{"compound": "Pd diffusion along the coincident-site Rh(111)/Al2O3(0001) heterointerface (Al-terminated α-Al2O3)", "system": "3:1 coincidence cell, rotation angle 30°, Al2O3 strained by -2.2% and -2.2%", "method": "DFT (PBEsol)", "remark": "the same calculation in r2SCAN missed its lab check; an idealized interface; the cell's two interfaces act on each other across the thin layer", "migration barrier of the pair of substitutional Pd and a vacancy on Rh sites (along [-101]) [eV]": 1.76, "migration barrier of the pair of substitutional Pd and a vacancy on Rh sites (along [1-21]) [eV]": 1.76}